First-principles data

We ran PBEsol on tetragonal Al1 Ga1 N4 Sc2 (I-4) (under uniaxial strain of +3% in the [110] direction, other dimensions fixed) and found that its strain energy per atom is 8.299 meV/atom and its uniaxial stress (tension positive) is 6.999 GPa.
When spinel ZnTi2O4 (+2% (111) biaxial strain) is calculated with PET-MAD-S 1.6 (machine-learned potential), the strain energy per atom is 5.931 meV/atom and the mean biaxial stress (tension positive) is 4.600 GPa.
When orthorhombic Bi1 O2 Se1 Y1 (Cmcm) (-1.2% (100) biaxial strain) is calculated with PET-OMAD-S (machine-learned potential), the strain energy per atom is 2.862 meV/atom and the mean biaxial stress (tension positive) is -2.183 GPa.
When double perovskite LiLa2NbO6 (+1.2% (001) biaxial strain) is calculated with r2SCAN, the strain energy per atom is 1.621 meV/atom and the mean biaxial stress (tension positive) is 1.874 GPa.
We ran HSE06 on UAu2 (Cmmm) (+3% biaxial strain in the (001) plane) (remark: doubtful: the cells may be in different spin or electronic states, so their differences needn't come from the stated change) and found that its strain energy per atom is 29.48 meV/atom.
We ran PET-MAD-S 1.6+D3(BJ) (machine-learned potential) on trigonal calcium astatide (P-3m1) (+1% (0001) biaxial strain) and found that its strain energy per atom is 0.655 meV/atom and its mean biaxial stress (tension positive) is 0.240 GPa.
We ran EAM (force field) on Co2Pd2Ni3 (Cm) (+4.5% shear strain between [010] and [100]) and found that its strain energy per atom is 6.641 meV/atom and its τ is 3.859 GPa.
We ran SevenNet-l3i5 (machine-learned potential) on CdZn4SeTe4 (Cm) (+1.2% shear strain between [0001] and [1-100]) and found that its strain energy per atom is 0.207 meV/atom and its τ is 0.186 GPa.
When hexagonal lithium antimonide (+2.4% (0001) biaxial strain) is calculated with LDA, the strain energy per atom is 6.334 meV/atom and the mean biaxial stress (tension positive) is 2.186 GPa.
When monoclinic Ag1 Pt2 Ru3 (Cm) (+0.5% (001) biaxial strain) is calculated with PET-OMAD-S (machine-learned potential), the strain energy per atom is 1.043 meV/atom and the mean biaxial stress (tension positive) is 2.270 GPa.
We ran r2SCAN on Ti4Mn2Rh4Au2Al3Ga (Fmm2) (-3% uniaxial strain along [010]) (remark: doubtful) and found that its strain energy per atom is 7.921 meV/atom.
When hexagonal F4 O2 Os1 (P61) (+1.5% biaxial strain parallel to (0001), zero out-of-plane strain) is calculated with rVV10, the strain energy per atom is 0.818 meV/atom and the mean biaxial stress (tension positive) is 0.580 GPa.
We ran PET-OMAD-S (machine-learned potential) on chalcopyrite AgInSe2 (I-42d) (+0.5% biaxial strain in the (110) plane) and found that its strain energy per atom is 0.314 meV/atom and its mean biaxial stress (tension positive) is 0.367 GPa.
When cubic lanthanum aluminate (Pm-3m) (+1% (001) biaxial strain) is calculated with SevenNet-0 (machine-learned potential), the strain energy per atom is 2.240 meV/atom and the mean biaxial stress (tension positive) is 3.195 GPa.
When orthorhombic Ga5 In1 P6 (Pmm2) (shear strain of +2.25% between the [100] and [010] directions) is calculated with PET-OMat-S (machine-learned potential), the strain energy per atom is 1.095 meV/atom and the τ is 0.700 GPa.
When C15 ZrFe2 (Fd-3m) (-1% biaxial strain in the (001) plane) is calculated with EAM (force field), the strain energy per atom is 2.962 meV/atom and the mean biaxial stress (tension positive) is -3.486 GPa.
We ran rVV10 on triclinic C16H4Cl4N4 (P-1) (+1% (010) biaxial strain) and found that its strain energy per atom is 0.108 meV/atom and its mean biaxial stress (tension positive) is 0.137 GPa.
We ran PET-OMAD-S (machine-learned potential) on Cd2GeSiN4 (I-42m) (+3% biaxial strain in the (001) plane, other dimensions held) and found that its strain energy per atom is 23.45 meV/atom and its mean biaxial stress (tension positive) is 9.519 GPa.
When hexagonal titanium diboride (under uniaxial strain of +3.6% in the [11-20] direction, other dimensions fixed) is calculated with PET-OMat-S (machine-learned potential), the strain energy per atom is 20.32 meV/atom and the uniaxial stress (tension positive) is 20.49 GPa.
When hexagonal Ba2 Ni1 Pd1 Sb2 (P-6m2) (+1.2% (0001) biaxial strain) is calculated with MACE-MPA-0 (machine-learned potential), the strain energy per atom is 3.305 meV/atom and the mean biaxial stress (tension positive) is 1.475 GPa.
When cubic Ni1 Ta7 (Im-3m) (+1.5% (110) biaxial strain) is calculated with EAM (force field), the strain energy per atom is 6.286 meV/atom and the mean biaxial stress (tension positive) is 3.804 GPa.
When rhombohedral Mo6 Ni7 (R-3m) (under uniaxial strain of +3% in the [1-100] direction, other dimensions fixed) is calculated with PET-OMAD-S (machine-learned potential), the strain energy per atom is 12.37 meV/atom and the uniaxial stress (tension positive) is 10.28 GPa.
When rhombohedral potassium hexachlorocadmate (R-3c) (+1.5% (0001) biaxial strain) is calculated with PBEsol, the strain energy per atom is 1.032 meV/atom and the mean biaxial stress (tension positive) is 0.492 GPa.
When KGaGeO4 (I-4) (-1% uniaxial strain along [110]) is calculated with PBEsol, the strain energy per atom is 0.359 meV/atom and the uniaxial stress (tension positive) is -0.625 GPa.
We ran PBEsol on a 2D form of GST124 (+2% uniaxial strain along the shortest lattice vector) and found that its strain energy per atom is 2.088 meV/atom and its uniaxial stress (tension positive) is 1.677 N/m.
When orthorhombic Au1 Ni1 Sn8 (C222) (-3% biaxial strain parallel to (001), zero out-of-plane strain) is calculated with PET-OMat-S (machine-learned potential), the strain energy per atom is 17.99 meV/atom and the mean biaxial stress (tension positive) is -4.208 GPa.
We ran GFN1-xTB (tight binding) on orthorhombic C1 N4 Si2 (Aea2) (uniaxial strain ε = +1% along [010]) and found that its strain energy per atom is 1.016 meV/atom and its uniaxial stress (tension positive) is 2.300 GPa.
When monoclinic B6 Ta5 Zr1 (C2/m) (+1% (001) biaxial strain) is calculated with PET-MAD-S 1.6 (machine-learned potential), the strain energy per atom is 3.868 meV/atom and the mean biaxial stress (tension positive) is 4.789 GPa.
We ran PBEsol on Hf4CoP (P4/mcc) (-0.75% uniaxial strain along [001]) (remark: doubtful) and found that its strain energy per atom is 0.604 meV/atom.
When CsSrH3 (Pm-3m) (+1% uniaxial strain along [001]) is calculated with r2SCAN, the strain energy per atom is 0.133 meV/atom and the uniaxial stress (tension positive) is 0.431 GPa.
We ran r2SCAN on SrCu2O2 (I41/amd) (+1% biaxial strain in the (110) plane) and found that its strain energy per atom is 1.222 meV/atom and its mean biaxial stress (tension positive) is 1.411 GPa.
We ran PET-OMat-S (machine-learned potential) on tetragonal F1 Nb1 O3 Tl2 (I4mm) (under uniaxial strain of -1.5% in the [100] direction, other dimensions fixed) and found that its strain energy per atom is 1.866 meV/atom and its uniaxial stress (tension positive) is -2.225 GPa.